Compound	Space group	Case	Method	Cell volume per atom [Å³ per atom]
orthorhombic VNO₂F₆	Cmmm, orthorhombic	-	HSE06+D3(BJ)	13
Ba2SrS3	Immm	-	SOGGA11	32
CdHgS2	P-4m2	3 + 3 superlattice	Stillinger-Weber (force field)	25
rhombohedral ordered Sn₀.₂₅Ge₀.₇₅	R3m, rhombohedral	+1% biaxial strain parallel to (0001)	DFT (PBEsol)	26
tetragonal Ba₂SbBr	P4/mmm, tetragonal	-	MACE-MPA-0 (machine-learned potential)	43
triclinic Al₅P₂Sb₂As	P1, triclinic	-	vdW-DF-C09	25
tetragonal CuAgGaBO₄	I4̄, tetragonal	-	MS1	11
tetragonal intermetallic HfVAl	P4/nmm, tetragonal	-	PET-OMat-S (machine-learned potential)	17
cubic intermetallic PtAg	Pm3̄m, cubic	-	DFT (PBEsol)	16
monoclinic Pb₃Zn₃Te₅Se	Cm, monoclinic	-	vdW-DF2	39
rhombohedral indium scandium oxide InScO₂	R3̄m, rhombohedral	-	MACE-MPA-0 (machine-learned potential)	16
Ca2SnSe2S2	Pbam	-	vdW-DF-cx	24